Simulation summary

crystal  space group  case  theory  remark  result
polar Pca2₁ ZrO₂ with cation-site fractions of 6.25% Gd and 6.25% Nb  -  σ = 0, Zr₂₈Gd₂Nb₂O₆₄ SQS (one configuration), homogeneous P reversal through P4_2/nmc  r²SCAN+rVV10  4f levels left out  transition-state cell volume normalized per cation site 34.32 Å³; theoretical electronic band gap (at the transition state) 3.75 eV
inverse spinel Zn₂SnO₄  P4₁22  Si_{Zn} defect, 4c Wyckoff site, 4 O neighbors, mean distance 1.99 Å  r²SCAN with HSE06 band edges + a hydrogenic model with r²SCAN's band mass  the host's gap may be too narrow  trap level Et − Ev (2+/+) 3.16 eV; trap depth Ec − Et (2+/+) 0.11 eV; trap level Et − Ev (+/0) 3.24 eV; trap depth Ec − Et (+/0) 0.03 eV